Computed values

[r2SCAN+rVV10] octafluorocyclobutane adsorbed on a free monolayer of WS2, coverage 0.72 per nm², intact: d_min(F_ads···S_surf), nonbonded = 3.28 angstrom